Relaxed structures from a DFT study of Mn on Ge's site at the perfect screw dislocation in Ge (Fd-3m)

They can include metastable forms and reference structures, such as a clean host or a free molecule. Learned potentials proposed many of the starting structures, and made any amorphous part.

The defect in the dipole's cell (Ge575Mn, charge -1, net moment 4 μB), relaxed in r2SCAN:
576
Lattice="21.2816 -19.7002 2.0054 20.7081 19.7002 -2.014 0 0 16.0607" pbc="T T T"
Ge 30.173 10.25 -0.996
Ge 27.837 9.482 -0.766
Ge 13.868 6.907 -0.664
Ge 13.871 9.366 -0.729
Ge 25.522 6.195 -0.558
Ge 16.189 10.207 -0.584
Ge 23.175 10.285 -0.562
Ge 25.487 13.59 -0.6
Ge 18.555 6.137 -0.489
Ge 20.87 6.982 -0.477
Ge 20.857 9.442 -0.519
Ge 16.183 12.668 -0.544
Ge 23.166 12.747 -0.508
Ge 18.499 13.508 -0.466
Ge 18.589 3.679 -0.345
Ge 18.473 15.967 -0.324
Ge 20.779 16.822 -0.304
Ge 14.191 -0.474 0.045
Ge 16.449 0.378 -0.038
Ge 40.793 0.397 0.022
Ge 20.713 19.278 -0.043
Ge 5.837 0.472 0.088
Ge 30.077 0.522 0.323
Ge 14.117 -2.939 0.37
Ge 5.715 2.921 0.373
Ge 36.065 3.615 0.415
Ge 27.973 -2.824 0.46
Ge 33.752 2.742 0.546
Ge 8.048 3.673 0.625
Ge 11.827 -6.296 0.749
Ge 11.837 -3.876 0.667
Ge 8.047 6.153 0.725
Ge 30.449 -6.988 0.853
Ge 31.352 6.964 0.89
Ge 10.361 9.427 0.995
Ge 31.359 9.427 0.958
Ge 9.473 -6.988 1.089
Ge 10.361 6.959 1.083
Ge 32.783 -6.234 1.181
Ge 28.999 6.272 1.221
Ge 12.698 10.202 1.234
Ge 28.989 3.85 1.302
Ge 26.677 10.29 1.294
Ge 32.633 -3.808 1.391
Ge 7.062 -2.775 1.443
Ge 12.754 2.8 1.399
Ge 15.052 6.108 1.393
Ge 17.362 9.402 1.442
Ge 24.35 9.471 1.428
Ge 26.674 12.758 1.354
Ge 15.073 3.646 1.545
Ge 22.043 6.167 1.539
Ge 17.372 6.943 1.491
Ge 24.359 7.011 1.462
Ge 19.679 10.244 1.487
Ge 19.667 12.703 1.535
Ge 15.009 13.487 1.451
Ge 21.981 13.546 1.525
Ge 4.748 -3.642 1.57
Ge 34.993 -2.981 1.639
Ge 26.708 2.918 1.588
Ge 10.754 -0.567 1.672
Ge 19.763 2.856 1.698
Ge 22.07 3.707 1.676
Ge 21.946 16.004 1.672
Ge 34.929 -0.525 1.945
Ge 26.64 0.458 1.914
Ge 17.542 -0.455 2.031
Ge 24.383 -0.399 1.985
Ge 2.288 0.44 1.994
Ge 12.971 0.371 1.96
Ge 19.844 0.401 1.977
Ge 37.259 0.351 2.019
Ge 6.973 -0.34 2.118
Ge 20.033 -16.846 2.285
Ge 22.34 -15.988 2.302
Ge 22.241 -3.698 2.292
Ge 17.596 -2.912 2.271
Ge 24.549 -2.847 2.328
Ge 22.319 -13.529 2.434
Ge 19.957 -7.003 2.432
Ge 22.271 -6.157 2.437
Ge 15.288 -3.756 2.379
Ge 29.318 -3.576 2.446
Ge 37.242 2.808 2.373
Ge 4.546 3.746 2.386
Ge 17.654 -12.77 2.48
Ge 24.634 -12.685 2.506
Ge 17.648 -10.308 2.529
Ge 24.635 -10.224 2.535
Ge 19.966 -9.463 2.48
Ge 15.302 -6.214 2.521
Ge 15.334 -13.615 2.577
Ge 26.961 -6.915 2.593
Ge 10.625 -2.893 2.613
Ge 12.985 -9.5 2.74
Ge 26.951 -9.374 2.668
Ge 12.989 -7.048 2.742
Ge 32.546 3.631 2.684
Ge 29.277 -6.054 2.757
Ge 9.201 3.008 2.759
Ge 32.547 6.101 2.816
Ge 9.102 0.598 3.046
Ge 30.147 0.57 2.99
Ge 30.176 10.262 3.024
Ge 33.973 -7.045 3.23
Ge 8.299 -6.131 3.168
Ge 30.194 2.991 3.222
Ge 11.55 6.118 3.161
Ge 8.315 -3.655 3.286
Ge 11.553 3.647 3.309
Ge 27.849 7.014 3.294
Ge 13.865 9.4 3.291
Ge 27.846 9.475 3.279
Mn 31.52 -2.838 3.373
Ge 13.874 6.935 3.358
Ge 16.19 10.217 3.434
Ge 25.482 13.578 3.402
Ge 18.548 6.13 3.523
Ge 25.525 6.198 3.466
Ge 20.864 6.975 3.534
Ge 20.854 9.435 3.492
Ge 23.172 10.278 3.451
Ge 16.18 12.676 3.469
Ge 23.164 12.738 3.503
Ge 36.273 -3.752 3.609
Ge 3.542 -2.837 3.638
Ge 16.265 2.817 3.612
Ge 25.546 3.741 3.592
Ge 18.495 13.516 3.552
Ge 38.583 -2.913 3.703
Ge 23.241 2.89 3.706
Ge 18.578 3.669 3.665
Ge 18.466 15.977 3.696
Ge 20.772 16.826 3.717
Ge 27.985 -0.345 3.853
Ge 38.526 -0.455 3.958
Ge 3.377 -0.392 3.991
Ge 21.011 -0.422 4.015
Ge 16.31 0.37 3.983
Ge 23.296 0.434 3.983
Ge 40.829 0.401 4.002
Ge 20.691 19.281 3.999
Ge 13.99 -0.49 4.095
Ge 33.89 0.342 4.084
Ge 5.636 0.461 4.068
Ge 23.523 -16.805 4.28
Ge 18.85 -16.038 4.328
Ge 18.768 -3.733 4.295
Ge 21.074 -2.878 4.267
Ge 18.792 -6.191 4.433
Ge 25.789 -3.638 4.389
Ge 14.113 -2.939 4.384
Ge 28.138 -2.797 4.425
Ge 5.714 2.926 4.389
Ge 36.059 3.639 4.443
Ge 18.829 -13.574 4.466
Ge 25.814 -13.494 4.515
Ge 21.147 -12.724 4.452
Ge 21.143 -10.262 4.49
Ge 23.463 -9.416 4.527
Ge 16.477 -7.031 4.515
Ge 23.461 -6.952 4.469
Ge 31.696 -0.625 4.523
Ge 14.165 -12.791 4.633
Ge 16.48 -9.491 4.552
Ge 25.783 -6.104 4.557
Ge 11.779 -3.689 4.643
Ge 33.742 2.784 4.6
Ge 28.135 -12.67 4.685
Ge 14.165 -10.335 4.696
Ge 28.142 -10.207 4.692
Ge 11.781 -6.169 4.75
Ge 7.993 3.866 4.679
Ge 30.481 -6.919 4.838
Ge 8.004 6.288 4.753
Ge 30.469 -9.395 4.935
Ge 31.36 6.946 4.893
Ge 31.357 9.413 4.968
Ge 10.366 9.454 5
Ge 9.467 -6.97 5.114
Ge 10.357 6.987 5.084
Ge 32.831 -6.179 5.197
Ge 32.925 -3.723 5.235
Ge 29.045 6.143 5.252
Ge 12.693 10.239 5.263
Ge 26.66 10.313 5.305
Ge 7.072 -2.816 5.423
Ge 12.764 2.761 5.445
Ge 29.052 3.663 5.359
Ge 15.051 6.09 5.404
Ge 24.344 9.47 5.444
Ge 26.657 12.769 5.372
Ge 17.371 6.936 5.506
Ge 24.35 7.011 5.477
Ge 17.363 9.399 5.455
Ge 19.682 10.242 5.501
Ge 19.673 12.703 5.547
Ge 15.017 13.491 5.476
Ge 21.989 13.55 5.537
Ge 4.753 -3.661 5.57
Ge 26.718 2.913 5.604
Ge 15.081 3.623 5.564
Ge 22.036 6.17 5.552
Ge 35.184 -2.925 5.666
Ge 9.071 0.553 5.687
Ge 19.756 2.857 5.708
Ge 22.063 3.711 5.686
Ge 21.958 16.01 5.684
Ge 26.849 0.463 5.883
Ge 17.538 -0.459 5.994
Ge 35.193 -0.461 5.964
Ge 6.856 -0.386 5.981
Ge 24.527 -0.391 5.996
Ge 19.821 0.401 5.962
Ge 37.445 0.389 6.032
Ge 12.853 0.325 6.124
Ge 2.285 0.437 6.062
Ge 20.045 -16.844 6.292
Ge 22.352 -15.993 6.31
Ge 22.264 -3.688 6.303
Ge 17.589 -2.914 6.275
Ge 24.584 -2.839 6.34
Ge 22.331 -13.532 6.445
Ge 15.283 -3.762 6.396
Ge 37.283 2.831 6.375
Ge 4.541 3.743 6.399
Ge 17.657 -12.757 6.499
Ge 24.646 -12.686 6.52
Ge 17.653 -10.297 6.545
Ge 24.642 -10.226 6.549
Ge 19.971 -9.454 6.498
Ge 19.965 -6.994 6.45
Ge 15.301 -6.22 6.527
Ge 22.283 -6.148 6.452
Ge 15.338 -13.599 6.604
Ge 26.967 -6.936 6.605
Ge 29.321 -3.635 6.616
Ge 9.201 2.879 6.624
Ge 12.979 -9.499 6.723
Ge 26.968 -9.404 6.678
Ge 12.979 -7.038 6.705
Ge 32.51 3.632 6.732
Ge 29.293 -6.107 6.789
Ge 10.624 -3.021 6.776
Ge 32.525 6.108 6.843
Ge 30.173 10.249 7.033
Ge 10.723 -0.611 7.059
Ge 31.738 -0.568 7.072
Ge 8.277 -6.127 7.192
Ge 31.683 -3.001 7.204
Ge 11.528 6.118 7.163
Ge 33.968 -6.996 7.266
Ge 8.273 -3.657 7.334
Ge 11.511 3.642 7.288
Ge 27.837 7.026 7.258
Ge 13.869 9.372 7.289
Ge 27.838 9.477 7.262
Ge 30.198 2.874 7.401
Ge 13.867 6.911 7.359
Ge 16.189 10.207 7.447
Ge 25.486 13.589 7.43
Ge 18.555 6.137 7.54
Ge 25.524 6.191 7.471
Ge 20.858 9.442 7.511
Ge 23.176 10.286 7.468
Ge 16.186 12.666 7.485
Ge 23.166 12.748 7.523
Ge 3.563 -2.841 7.644
Ge 16.283 2.822 7.636
Ge 25.541 3.733 7.607
Ge 20.87 6.982 7.552
Ge 18.502 13.508 7.566
Ge 36.319 -3.755 7.654
Ge 23.233 2.889 7.71
Ge 18.588 3.679 7.683
Ge 18.49 15.967 7.721
Ge 20.79 16.823 7.736
Ge 38.608 -2.906 7.75
Ge 33.881 0.337 7.94
Ge 23.286 0.431 7.945
Ge 38.534 -0.452 8.025
Ge 3.517 -0.392 8.013
Ge 20.985 -0.423 8
Ge 27.862 -0.384 8.027
Ge 16.448 0.376 7.99
Ge 40.814 0.407 8.048
Ge 20.718 19.278 7.989
Ge 14.19 -0.476 8.074
Ge 5.836 0.472 8.117
Ge 23.515 -16.805 8.305
Ge 18.877 -16.015 8.337
Ge 18.762 -3.727 8.303
Ge 21.071 -2.878 8.271
Ge 18.784 -6.187 8.446
Ge 25.77 -3.658 8.411
Ge 14.113 -2.94 8.397
Ge 30.063 0.567 8.395
Ge 5.715 2.921 8.402
Ge 36.079 3.633 8.446
Ge 18.846 -13.559 8.477
Ge 25.813 -13.498 8.54
Ge 21.159 -12.716 8.461
Ge 21.15 -10.258 8.502
Ge 23.467 -9.416 8.54
Ge 16.468 -7.031 8.531
Ge 23.46 -6.956 8.485
Ge 28.095 -2.817 8.531
Ge 16.475 -9.49 8.569
Ge 25.781 -6.12 8.571
Ge 33.767 2.769 8.583
Ge 14.149 -12.777 8.653
Ge 14.147 -10.309 8.71
Ge 28.132 -10.204 8.741
Ge 11.834 -3.877 8.695
Ge 8.047 3.672 8.654
Ge 28.126 -12.659 8.753
Ge 11.826 -6.297 8.777
Ge 8.047 6.152 8.754
Ge 30.47 -6.958 8.874
Ge 31.351 6.969 8.919
Ge 30.468 -9.426 8.963
Ge 10.361 9.423 9.024
Ge 31.359 9.43 8.989
Ge 9.472 -6.989 9.118
Ge 10.361 6.956 9.11
Ge 32.786 -6.16 9.245
Ge 28.987 3.863 9.341
Ge 28.996 6.281 9.257
Ge 12.699 10.191 9.256
Ge 26.678 10.288 9.322
Ge 32.781 -3.683 9.357
Ge 12.752 2.799 9.426
Ge 15.052 6.103 9.415
Ge 26.674 12.757 9.384
Ge 7.06 -2.776 9.474
Ge 17.371 6.941 9.52
Ge 24.359 7.01 9.489
Ge 17.362 9.401 9.473
Ge 24.35 9.47 9.457
Ge 19.679 10.243 9.518
Ge 15.012 13.481 9.483
Ge 4.745 -3.643 9.601
Ge 35.112 -2.938 9.648
Ge 26.709 2.918 9.621
Ge 15.072 3.642 9.571
Ge 22.043 6.166 9.568
Ge 19.667 12.702 9.567
Ge 21.981 13.546 9.557
Ge 10.753 -0.568 9.702
Ge 19.762 2.856 9.727
Ge 22.069 3.706 9.703
Ge 21.948 16.003 9.713
Ge 26.633 0.453 9.938
Ge 35.001 -0.488 9.957
Ge 24.375 -0.398 10.016
Ge 2.291 0.439 10.026
Ge 12.97 0.37 9.988
Ge 19.843 0.401 10.003
Ge 37.314 0.374 10.045
Ge 17.541 -0.455 10.059
Ge 6.97 -0.342 10.148
Ge 20.042 -16.837 10.313
Ge 22.347 -15.983 10.331
Ge 22.242 -3.698 10.315
Ge 17.592 -2.912 10.294
Ge 24.55 -2.845 10.349
Ge 15.285 -3.756 10.405
Ge 37.259 2.824 10.401
Ge 4.544 3.74 10.417
Ge 22.324 -13.524 10.463
Ge 17.661 -12.762 10.511
Ge 24.638 -12.683 10.536
Ge 19.969 -9.459 10.509
Ge 19.958 -7 10.461
Ge 15.301 -6.214 10.549
Ge 22.273 -6.156 10.465
Ge 15.341 -13.602 10.608
Ge 17.652 -10.302 10.558
Ge 24.638 -10.222 10.565
Ge 26.96 -6.917 10.631
Ge 10.625 -2.894 10.643
Ge 26.955 -9.376 10.702
Ge 29.315 -3.645 10.685
Ge 32.548 3.643 10.714
Ge 12.985 -9.498 10.769
Ge 12.988 -7.048 10.772
Ge 29.298 -6.12 10.819
Ge 9.199 3.005 10.789
Ge 32.544 6.11 10.848
Ge 30.083 0.604 11.006
Ge 9.101 0.595 11.076
Ge 30.176 10.264 11.055
Ge 33.982 -7.057 11.249
Ge 8.299 -6.131 11.198
Ge 11.549 6.112 11.19
Ge 8.315 -3.656 11.316
Ge 30.193 3.013 11.269
Ge 11.552 3.642 11.337
Ge 27.845 7.02 11.328
Ge 13.868 9.382 11.313
Ge 27.844 9.48 11.311
Ge 31.622 -2.89 11.382
Ge 13.877 6.921 11.382
Ge 25.483 13.577 11.432
Ge 25.523 6.2 11.496
Ge 20.854 9.434 11.522
Ge 16.189 10.212 11.464
Ge 23.173 10.276 11.481
Ge 16.178 12.672 11.504
Ge 23.165 12.737 11.534
Ge 16.263 2.818 11.641
Ge 25.541 3.743 11.621
Ge 18.547 6.129 11.552
Ge 20.864 6.974 11.563
Ge 18.493 13.514 11.584
Ge 36.278 -3.761 11.65
Ge 38.586 -2.915 11.746
Ge 3.543 -2.839 11.674
Ge 23.236 2.893 11.735
Ge 18.577 3.669 11.694
Ge 18.452 15.974 11.741
Ge 20.763 16.823 11.756
Ge 27.952 -0.341 11.902
Ge 38.538 -0.457 11.994
Ge 3.375 -0.394 12.025
Ge 21.002 -0.422 12.043
Ge 16.309 0.371 12.012
Ge 23.285 0.438 12.012
Ge 40.837 0.399 12.037
Ge 20.686 19.277 12.038
Ge 13.99 -0.49 12.124
Ge 33.959 0.365 12.08
Ge 5.634 0.457 12.101
Ge 23.522 -16.808 12.311
Ge 18.757 -3.733 12.318
Ge 21.059 -2.879 12.284
Ge 18.864 -16.028 12.358
Ge 25.739 -3.642 12.425
Ge 14.113 -2.939 12.413
Ge 31.741 -0.577 12.361
Ge 5.711 2.92 12.421
Ge 18.835 -13.567 12.496
Ge 25.809 -13.503 12.546
Ge 21.151 -12.721 12.482
Ge 21.143 -10.26 12.52
Ge 16.475 -7.031 12.544
Ge 23.453 -6.955 12.499
Ge 18.789 -6.191 12.461
Ge 28.056 -2.782 12.532
Ge 36.066 3.641 12.473
Ge 16.48 -9.49 12.582
Ge 23.461 -9.417 12.557
Ge 25.772 -6.109 12.591
Ge 33.746 2.796 12.625
Ge 14.166 -12.788 12.664
Ge 28.129 -12.687 12.717
Ge 14.165 -10.333 12.727
Ge 28.13 -10.229 12.727
Ge 11.78 -3.689 12.673
Ge 7.99 3.858 12.711
Ge 11.782 -6.168 12.78
Ge 8 6.277 12.785
Ge 30.463 -6.985 12.901
Ge 31.356 6.949 12.926
Ge 30.458 -9.446 12.979
Ge 10.361 9.424 13.042
Ge 31.357 9.416 12.999
Ge 9.467 -6.969 13.145
Ge 10.355 6.966 13.119
Ge 32.82 -6.304 13.239
Ge 32.814 -3.885 13.33
Ge 29.04 6.151 13.288
Ge 12.698 10.187 13.292
Ge 26.659 10.316 13.337
Ge 29.044 3.673 13.399
Ge 15.05 6.09 13.436
Ge 26.657 12.771 13.404
Ge 7.075 -2.817 13.455
Ge 12.764 2.76 13.476
Ge 17.371 6.935 13.536
Ge 24.348 7.012 13.507
Ge 17.363 9.397 13.486
Ge 24.344 9.471 13.475
Ge 19.682 10.24 13.531
Ge 15.005 13.481 13.507
Ge 4.758 -3.662 13.602
Ge 26.709 2.923 13.636
Ge 15.081 3.622 13.595
Ge 22.034 6.17 13.582
Ge 19.672 12.702 13.577
Ge 21.989 13.548 13.567
Ge 35.093 -2.951 13.658
Ge 9.072 0.551 13.718
Ge 19.753 2.857 13.739
Ge 22.06 3.712 13.717
Ge 21.959 16.009 13.715
Ge 26.823 0.477 13.928
Ge 17.535 -0.458 14.025
Ge 35.172 -0.487 13.994
Ge 6.856 -0.388 14.013
Ge 24.504 -0.387 14.026
Ge 19.818 0.402 13.994
Ge 2.28 0.432 14.097
Ge 37.431 0.367 14.061
Ge 12.854 0.325 14.154
Ge 20.046 -16.846 14.325
Ge 22.351 -15.996 14.342
Ge 22.223 -3.692 14.324
Ge 17.588 -2.912 14.305
Ge 15.284 -3.761 14.427
Ge 24.523 -2.839 14.359
Ge 37.273 2.813 14.407
Ge 4.537 3.736 14.431
Ge 22.327 -13.536 14.477
Ge 17.657 -12.758 14.53
Ge 19.968 -9.457 14.528
Ge 19.958 -6.998 14.48
Ge 22.271 -6.152 14.482
Ge 15.339 -13.598 14.635
Ge 24.641 -12.693 14.551
Ge 17.65 -10.298 14.576
Ge 24.632 -10.235 14.58
Ge 26.948 -6.953 14.637
Ge 15.301 -6.22 14.558
Ge 26.957 -9.419 14.71
Ge 12.979 -7.038 14.737
Ge 29.257 -3.66 14.662
Ge 9.202 2.876 14.657
Ge 12.979 -9.498 14.754
Ge 29.27 -6.134 14.831
Ge 10.628 -3.022 14.808
Ge 32.506 3.627 14.761
Ge 32.523 6.104 14.872
Ge 31.718 -0.657 15.008
Ge 10.725 -0.612 15.09
Ge 8.278 -6.127 15.224
Ge 11.529 6.112 15.2
Ge 33.982 -7.069 15.297
Ge 31.614 -3.077 15.272
Ge 11.513 3.638 15.322
Ge 27.834 7.032 15.291
Ge 8.277 -3.657 15.366
Ge 30.197 2.851 15.424
Ge 25.536 3.738 15.641
Ge 36.227 -3.762 15.685
Ge 3.565 -2.841 15.674
Ge 16.283 2.825 15.67
Ge 23.229 2.892 15.742
Ge 38.546 -2.918 15.779
Ge 3.518 -0.393 16.045
Ge 20.98 -0.423 16.033
Ge 33.836 0.298 15.953
Ge 23.28 0.434 15.983
Ge 38.505 -0.464 16.066
Ge 27.844 -0.383 16.051
Ge 23.511 -16.809 16.338
Ge 18.757 -3.727 16.337
Ge 21.063 -2.877 16.308
Ge 18.868 -16.027 16.368
Ge 25.687 -3.673 16.41
Ge 18.839 -13.569 16.508
Ge 21.152 -12.725 16.492
Ge 21.142 -10.267 16.533
Ge 23.445 -6.967 16.514
Ge 18.782 -6.188 16.477
Ge 25.807 -13.506 16.571
Ge 16.473 -9.493 16.6
Ge 23.457 -9.424 16.57
Ge 16.467 -7.032 16.562
Ge 25.761 -6.13 16.598
Ge 14.147 -12.781 16.684
Ge 14.146 -10.311 16.741
Ge 28.119 -12.671 16.784
Ge 28.121 -10.22 16.772
Ge 30.454 -9.447 16.995
